Computed values

## the gas-phase dissociative ionization e⁻ + Si(OMe)2 → Si(OMe)⁺ + OCH3 + 2 e⁻
ωB97M-V//ωB97X-D3(BJ) results
remark: not checked against measurements
thermochemical threshold at 0 K: 10.83 eV

## gas-phase dissociative ionization e⁻ + Hf(MeCp)(NMe2) → Hf(MeCp)⁺ + NMe2 + 2 e⁻
PBE0-D3(BJ)//ωB97X-D3(BJ) results
remark: not checked against measurements; a ground state's spin is unsure
thermochemical threshold at 0 K: 9.56 eV

## gas-phase dissociative ionization e⁻ + InMeCl2 → InMeCl + Cl⁺ + 2 e⁻
ωB97M-V//ωB97X-D3(BJ) results
remark: not checked against measurements
thermochemical threshold at 0 K: 16.96 eV

## the gas-phase dissociative ionization e⁻ + CHClI → CHCl⁺ + I + 2 e⁻
r2SCAN-D4//ωB97X-D3(BJ) results
remark: not checked against measurements
thermochemical threshold at 0 K: 11.60 eV

## gas-phase dissociative electron attachment e⁻ + MoCl(NCMe) → MoCl⁻ + MeCN, NCMe: acetonitrile
CCSD(T)//ωB97X-D3(BJ) results
remark: not checked against measurements; a ground state's spin is unsure
thermochemical threshold at 0 K: 0.19 eV

## the gas-phase dissociative electron attachment e⁻ + RhCl2(OH) → RhCl(OH) + Cl⁻
PBE0-D3(BJ)//ωB97X-D3(BJ) results
remark: not checked against measurements; a ground state's spin is unsure
thermochemical threshold at 0 K: -1.17 eV

## gas-phase ion-pair formation e⁻ + ZnMe(OH) → ZnMe⁺ + OH⁻ + e⁻
ωB97M-V//ωB97X-D3(BJ) results
remark: not checked against measurements
thermochemical threshold at 0 K: 9.91 eV

## the gas-phase dissociative ionization e⁻ + MoCl3(NCMe) → MoCl3 + MeCN⁺ + 2 e⁻, NCMe: acetonitrile
B2GP-PLYP-D3(BJ)//ωB97X-D3(BJ) results
remark: not checked against measurements
thermochemical threshold at 0 K: 12.88 eV